interstitial O near the interface of SiO2 on the polar faces of GaN, 6.2 Å into the amorphous SiO2 from interface 1, the Ga face, (0001), of GaN against SiO2, bonded to 1 O + 1 Si at charge +1, bonded to 1 Ga + 1 Si at charge -2 by r²SCAN (remark: one site in one model; one charge is only metastable; its depth differs with its charge; the same calculation in HSE06 missed its lab check) => E(+1/0) − EV, with EV of GaN -0.44 eV
Si on Ga's site with added H near the interface of Al2SiO5 on GaN(0001), 3.5 Å into the GaN from interface 1, the Ga face, (0001), of GaN against Al2SiO5 by HISS (remark: one site in one model; one charge is only metastable; the passivant doesn't stay bonded at the defect; the same calculation in HSE06 missed its lab check) => E(+2/+1) − EV, with EV of GaN 4.07 eV
C on N's site with added H near the interface of Al2O3 on GaN(0001), 1.5 Å into the GaN from interface 1, the Ga face, (0001), of GaN against Al2O3 by HSE06 (remark: one site in one model; a metastable level; its depth differs with its charge; this method missed its lab check) => E(+1/0) − EV, with EV of GaN 0.38 eV
(V_N + O) near the interface of polar-oriented GaN with overlying Si3N4, 1.4 Å from the Si3N4/Ga-face GaN(0001) interface (interface 1), on the GaN side by TASK (remark: one site in one model; one charge is only metastable; the same calculation in HSE06 missed its lab check) => E(+1/-1) − EV, with EV of GaN 3.47 eV
V_O defect in the interface region of HfO2 on GaN(0001), interface 2, GaN (000-1) (N face)/amorphous HfO2, d = 1.9 Å into the HfO2, site bonded to 2 Hf atoms by r²SCAN (remark: one site in one model; a metastable level in HSE06; a nearby site is lower; a lower state of another sort isn't counted; includes a wider rearrangement of the stack; not converged with the cell's size; a lower structure may be missing; the same calculation in HSE06 missed its lab check) => E(+2/+1) − EV, with EV of GaN 2.28 eV
gallium vacancy near the heterointerface of pseudomorphic Al0.5Ga0.5N grown on GaN(0001), 3.6 Å deep in GaN from interface 1, the Ga-polar (0001) face of GaN in contact with Al0.5Ga0.5N, 4-fold N coordinated by TASK (remark: one site in one model; the same calculation in HSE06 missed its lab check) => E(0/-1) − EV, with EV of GaN 0.87 eV, E(-1/-2) − EV, with EV of GaN 1.31 eV, E(-2/-3) − EV, with EV of GaN 1.73 eV